Task: estimate the r²SCAN ΔSCF on r²SCAN+rVV10 geometries result for a surface Ge atom (bonded to 3 Ge, and to Ti of the adsorbate; 0.3 Å below the adsorbate-free surface's top heavy atom) beside the adsorbed product of the step Ti(NMe2)4 → Ti(NMe2)3* + NMe2* on p(2×2) asymmetric-dimer reconstruction of clean Ge(100) (coverage 0.78 per nm²) (remark: its lab check passed, but had no case like this; a 3p hole stands in for the 3d one; the product may have lower forms).
Answer: Ge 3d5/2 core-level binding energy (CLBE, from the surface's pre-adsorption vacuum level, aligned to one measured peak) 33.49 eV, germanium 3d5/2 core-electron binding energy shift (ΔCEBE) from the same level in the substrate -0.30 eV, Ge 3d5/2 initial-state shift vs. the substrate line -0.25 eV and Ge 3d5/2 core-level shift from the substrate line (final-state part only) -0.05 eV